First-principles data

Crystal	Space group	Theory	Magnetic moment [Bohr magnetons per atom]
zinc-blende GaP	F-43m	r2SCAN+rVV10	0.0